Calculated properties

| Compound | Symmetry | System | Theory | Remark | Result |
|---|---|---|---|---|---|
| (110)-oriented ordered In<sub>0.5</sub>Al<sub>0.5</sub>As<sub>0.5</sub>Sb<sub>0.5</sub> surface | Pmn2<sub>1</sub> | 3.7 Å thick film | PET-OMAD-S (machine-learned potential) | - | surface energy 0.47 J/m² |
| HfSnS<sub>3</sub>Te | P3m1 | substitutional chlorine on the sulfur site (site 1 of 3), 1 of 12 replaced | SCAN+rVV10 | doubtful: it includes the strain energy of another functional's geometry | substitution energy E<sub>sub</sub> 0.20 eV |
| Ni5AlSe2 | I4/mmm | sheet, 1 layer | rVV10 | - | energy of cleavage 0.53 J/m² |
| FrLi<sub>2</sub>AgS<sub>2</sub> | C2/m | - | DFT (PBEsol) | - | calculated band gap 2.39 eV |
| (11-20)-oriented CsCrTe<sub>2</sub> surface | R-3m | 4.1 Å thick film | hybrid DFT (HSE06) | - | magnetic moment per atom 0.75 μB per atom |
| Cu3ScIn2O6 | C2/m | - | MACE-MPA-0 (machine-learned potential) | - | E<sub>f</sub> -1.67 eV atom⁻¹ |
| Ti<sub>3</sub>Pt | Pm-3n | substitutional iron on the titanium site, 1 of 24 replaced | DFT (PBEsol) | - | density of electronic states g(E) within roughly 0.4 eV on either side of the Fermi level 1.110 states/eV per atom; near-E<sub>F</sub> spin polarization 0.15 %; cell spin magnetic moment 0.418 Bohr magnetons; largest on-site spin moment 0.958 Bohr magnetons |
| (11-20)-oriented RbNdS<sub>2</sub> surface | R-3m | 4.1 Å thick film | DFT (r2SCAN) | - | largest on-site spin moment 2.715 Bohr magnetons |
| Ba<sub>3</sub>SrNb<sub>2</sub>O<sub>9</sub> | P-3m1 | substitutional scandium on the barium site (12-fold site), 1 of 9 replaced | DFT (r2SCAN) | doubtful: the cell's symmetry or starting geometry may have kept it from a lower structure | lattice parameter a 5.982 Å; lattice parameter c 7.297 Å; average distance from the dopant site to its 12 nearest neighbors 2.770 Å; relative change in volume per atom -3.800 % |
| SrAg2InGa | Imm2 | - | DFT (r2SCAN) | - | E<sub>f</sub> -0.34 eV atom⁻¹ |
| (10-10)-oriented Mn<sub>5</sub>Rh surface | P-62m | 15.1 Å thick film | HISS | - | calculated band gap 0.00 eV |
| (110)-oriented ordered InAs<sub>0.5</sub>Sb<sub>0.5</sub> surface | Pmc2<sub>1</sub> | 3.9 Å thick film | DFT (r2SCAN) | - | surface energy 0.38 J/m² |
| Ti<sub>3</sub>Sn | Cmcm | - | PET-MAD-S 1.6 (machine-learned potential) | - | V/N 18.0 Å³ per atom |
| ordered Ba<sub>0.5</sub>Sr<sub>0.5</sub>ZrO<sub>3</sub> | I-42m | - | TPSS | - | calculated band gap 3.70 eV |
| AgSb<sub>3</sub> | R-3m | - | DFT (PBEsol) | - | V/N 25.5 Å³ per atom |
| CdGeN<sub>2</sub> | - | slab model of the (010) surface, slab thickness of about 14 Å, indexed in the ordered cell, Cd atoms nearest the surface replaced with Mg | hybrid DFT (HSE06) | - | ionization energy 6.25 eV |
| ordered Na<sub>0.5</sub>Li<sub>0.5</sub>FeP | P4mm | substitutional selenium on the phosphorus site (site 2 of 2), 1 of 8 replaced | AM05 | doubtful | density of electronic states g(E) within roughly 0.4 eV on either side of the Fermi level 0.494 states/eV per atom |
| (11-20)-oriented ordered Cd<sub>0.75</sub>Hg<sub>0.25</sub>S<sub>0.5</sub>Se<sub>0.5</sub> surface | R3m | 8.4 Å thick film | DFT (r2SCAN) | - | calculated direct band gap 1.614 eV |
| NiAs-type PtSn | P63/mmc | Lu substituting for Pt, 1 in 16 | r2SCAN+SOC | - | density of electronic states g(E) within roughly 0.4 eV on either side of the Fermi level 0.409 states/eV per atom |
| Hf<sub>2</sub>NiP | P2<sub>1</sub>/m | - | HISS | - | density of electronic states g(E) within roughly 0.4 eV on either side of the Fermi level 0.385 states/eV per atom |
| Ir2Co | - | (110) film, about 9 Å thick ({100} on the underlying cubic axes), with Rh for the outermost Co | DFT (PBEsol) | - | magnetic moment per atom 0.22 μB per atom |
| (100)-oriented RbCl<sub>2</sub> surface | I4/mmm | 11.2 Å thick film | TASK | - | calculated band gap 2.56 eV |
| K4InBr5 | I4/m | (001) surface, 9.8 Å film | DFT (PBEsol) | - | surface energy 0.11 J/m² |
| MgYAu<sub>4</sub>Zn<sub>2</sub> | - | slab model of the (11-20) surface, around 9 angstroms thick, outermost gold swapped out for cadmium | HISS | - | WF 4.09 eV |